{"formula": "cubic RuS2(100) covered by orthorhombic Pd3Te2(010)", "xc": "r2SCAN+rVV10", "dipole-induced potential shift at the interface [eV]": 0.18}
{"formula": "t-ZrO2(101) covered by monoclinic Co2Al9(101)", "xc": "r2SCAN+rVV10", "dipole-induced potential shift at the interface [eV]": 0.12}
{"formula": "tetragonal PrSF(001) covered by tetragonal MnPd(001)", "xc": "r2SCAN+rVV10", "dipole-induced potential shift at the interface [eV]": -0.21}
{"formula": "I4/mmm NbGa3(101) on R3m Sb2TeSe2(0001)", "xc": "r2SCAN+rVV10", "dipole-induced potential shift at the interface [eV]": 0.03}